DFT results

## Ru(0001) (clean) vs. a-Ta₂O₅ (4.7 OH nm⁻²), initial uptake of bis(ethylcyclopentadienyl)ruthenium after the inhibitor trimethoxy(propyl)silane (100 Pa; a layer with a one-molecule gap in each cell wherever it stays), precursor partial pressure 10 Pa
transition-state theory on optB88-vdW//r2SCAN+rVV10 (no better than guessing on published processes) results
remark: r2SCAN+rVV10 missed its lab check on sticking probabilities; first steps on ideal surfaces, not a film's selectivity; one patch of a glass that a learned potential made; the slab has a lower form; this approach missed its lab check on selectivity; uptake on Ta2O5 is rough
log10 of the uptake rate on Ru(0001) over that on Ta2O5 (250 °C): 12.5